{"formula": "TiMoRu6", "sg": "P-6m2", "xc": "PBEsol", "DOS near EF (about ±0.2 eV) [states/eV per atom]": 1.262}
{"formula": "IrRhCu6", "sg": "P-6m2, No. 187", "xc": "PBE", "DOS near EF (about ±0.2 eV) [states/eV per atom]": 0.909}
{"formula": "Li4TiH4", "sg": "I4/m, No. 87", "xc": "PBEsol", "DOS near EF (about ±0.2 eV) [states/eV per atom]": 0.319, "spin polarization near EF [%]": 16.03, "max. atomic spin moment ms [Bohr magnetons]": 1.384}
{"formula": "IrCu", "sg": "P-6m2, No. 187", "xc": "PBE", "DOS near EF (about ±0.2 eV) [states/eV per atom]": 1.209, "Fermi velocity averaged over the Fermi surface [10⁵ m/s]": 2.930, "Hill shear modulus [GPa]": 86.83, "Hill Young's modulus EH [GPa]": 231.9, "c11 [GPa]": 424.5, "c12 [GPa]": 194.1}